Calculated properties

At the EAM (force field) level, FeCo4Pd6Cu in Pmm2 shows a bulk modulus B of 182 GPa. At the SevenNet-l3i5 (machine-learned potential) level, Ir₇NiSnGe₃ in Cm shows a bulk modulus B of 224 GPa. According to SevenNet-l3i5 (machine-learned potential), Ni₁₂AlAgCu₂ in P1̄ has a bulk modulus B of 194 GPa. According to PET-OMAD-S (machine-learned potential), HfW2RuO8 in Cmm2 has a bulk modulus B of 242 GPa. According to EAM (force field), CuAg₄Au₃Al in Cm has a bulk modulus B of 134 GPa. At the GGA-PBEsol level, YRhPdIn in F4̄3m shows a bulk modulus B of 131 GPa. According to GGA-PBEsol, TiTaNb₂N₄ in P4mm has a bulk modulus B of 327 GPa. According to GGA-PBEsol, MgZr3 in R-3m has a bulk modulus B of 77 GPa. According to r²SCAN, Cs₂ZnSnTe₄ in I4̄2m has a bulk modulus B of 17 GPa. At the HSE level, Mg2AgInSe4 in I-42m shows a bulk modulus B of 49 GPa. At the B3LYP level, CsRbAu2O2 in Immm shows a bulk modulus B of 24 GPa. According to GGA-PBEsol, Rh₄Co in C2/m has a bulk modulus B of 278 GPa. At the PET-MAD-S 1.6+D3(BJ) (machine-learned potential) level, Sb₆S₄Te₅ in C2/m shows a bulk modulus B of 31 GPa. According to SevenNet-0 (machine-learned potential), MnPd₄Al₅ in P4/mmm has a bulk modulus B of 135 GPa. According to rVV10, ZrTa₂MoS₈ in Pmm2 has a bulk modulus B of 51 GPa. According to SevenNet-0 (machine-learned potential), Y₂RhAl₄Ge₂ in I4/mmm has a bulk modulus B of 88 GPa. According to PET-OMat-S (machine-learned potential), Sr3AlGaAs4 in Cm has a bulk modulus B of 35 GPa. According to r²SCAN, nickel monoboride in Pnma has a bulk modulus B of 275 GPa. According to GGA-PBEsol, Y₃MnAl₃Ge₂ in P6̄2m (remark: not the ground state) has a bulk modulus B of 94 GPa. According to GGA-PBEsol, MoFe₃Ir₁₂ in P4/mmm (remark: not the ground state) has a bulk modulus B of 269 GPa. According to GGA-PBEsol, PtPdIn in C2/m has a bulk modulus B of 179 GPa. According to PET-OMAD-S (machine-learned potential), MoWGe₂Si₂ in Amm2 has a bulk modulus B of 194 GPa. At the GGA-PBEsol level, Ca₂LaGa₆ in P6/mmm shows a bulk modulus B of 58 GPa. According to Stillinger-Weber (force field), Zn₄SSe₂Te in R3m has a bulk modulus B of 88 GPa. According to GGA-PBEsol, Pb5S2Se3 in Immm has a bulk modulus B of 56 GPa. At the GGA-PBEsol level, TiAg5 in P4/mmm shows a bulk modulus B of 123 GPa. At the GGA-PBEsol level, Ga4AlP4As in I-4m2 shows a bulk modulus B of 82 GPa. At the GGA-PBEsol level, Sn₄S₅ in I4/m shows a bulk modulus B of 53 GPa. According to PET-OMat-S (machine-learned potential), LaPdSiGe in Amm2 has a bulk modulus B of 93 GPa. At the MACE-MPA-0 (machine-learned potential) level, CdNb2O6 in C2/m shows a bulk modulus B of 99 GPa. At the r²SCAN level, In₃Al₆B₂C in C2/m shows a bulk modulus B of 71 GPa. At the PET-OMat-S (machine-learned potential) level, Nb₂Cr₃Mo in R3̄m shows a bulk modulus B of 211 GPa.